A Zn atom (bonded to 5 O at 1.94 to 2.32 Å) in amorphous phase of InGaZnO4 (3 K/ps quench) (defect-free, melt-quenched sample 5) was studied in DFT-r2SCAN (remark: such values missed their lab check; a learned potential made the glass), where its quadrupole coupling C_Q of ⁶⁷Zn equals -14.9 MHz and its field-gradient asymmetry η equals 0.47.